At the GFN1-xTB (tight binding) level, α-GaN (under uniaxial strain of -0.5% in the [11-20] direction) shows an energy relative to the unstrained cell of 0.148 meV/atom and a uniaxial stress, positive in tension of -0.732 GPa.